Within DFT-r2SCAN, an O atom (bonded to 2 In, 1 Ga and 1 Zn; to 2 In and 1 Zn without the defect; 3.97 Å from the defect) at interstitial H (charge -1; as H on metal; nearest metals Zn at 1.6 Å, In at 2.0 Å, Zn at 2.5 Å, Zn at 2.5 Å and Ga at 3.0 Å) in amorphous form of InGaZnO4 (remark: not checked against measurements; a learned potential made the glass; usually not the lowest form at this charge; without the cell's charged background, about 0.2 eV higher per unit of positive charge; with the core hole its sign may differ) is found to have an initial-state ΔBE(O 1s) vs. the O mean in the defect-free film of -0.43 eV and an initial-state O 1s core-level shift (CLS) from the same atom's binding energy in the pristine structure of 0.20 eV.

Within DFT-r2SCAN, an O atom (bonded to 3 In and 1 Ga; 2.54 Å from the defect) at an O vacancy holding one H (charge -1; as H on metal; the missing O was bonded to 3 In and 1 Ga; nearest metals Ga at 1.6 Å, In at 2.3 Å, In at 2.6 Å, In at 3.0 Å and In at 3.6 Å) in non-crystalline In-Ga oxide of metal composition In:Ga = 3:1 (remark: not checked against measurements; a learned potential made the glass; it may ionize in a larger cell; metals trap two of the electrons, and in HSE06 such forms are almost never as stable as charge +1; without the cell's charged background, about 0.2 eV higher per unit of positive charge; with the core hole its sign may differ) is found to have an initial-state ΔBE(O 1s) vs. the O mean in the defect-free film of 0.38 eV and an initial-state O 1s core-level shift (CLS) from the same atom's binding energy in the pristine structure of 0.09 eV.

An O atom (bonded to 4 In; 2.98 Å from the defect) at interstitial H (charge -1; as H on metal; nearest metals In at 1.9 Å, In at 2.2 Å, In at 2.6 Å, In at 3.2 Å and In at 3.3 Å) in amorphous oxide with a metal composition of In:Ga:Zn = 10:1:1 was studied in DFT-r2SCAN (remark: not checked against measurements; a learned potential made the glass; usually not the lowest form at this charge; without the cell's charged background, about 0.2 eV higher per unit of positive charge; with the core hole its sign may differ), where its initial-state ΔBE(O 1s) vs. the O mean in the defect-free film equals -0.05 eV and its initial-state O 1s core-level shift (CLS) from the same atom's binding energy in the pristine structure equals 0.00 eV.

An O atom (bonded to 2 In and 2 Ga; to 2 In and 1 Ga without the defect; 3.69 Å from the defect) at an O vacancy holding two H (charge 0; as two H on metals; the missing O was bonded to 1 In and 3 Zn; nearest metals Zn at 1.9 Å, Zn at 2.1 Å, In at 2.1 Å, Zn at 2.8 Å and Zn at 3.3 Å) in amorphous oxide with a metal composition of In:Ga:Zn = 3:1:1 was studied in DFT-r2SCAN (remark: not checked against measurements; a learned potential made the glass; with the core hole its sign may differ), where its initial-state ΔBE(O 1s) vs. the O mean in the defect-free film equals 0.56 eV and its initial-state O 1s core-level shift (CLS) from the same atom's binding energy in the pristine structure equals -0.07 eV.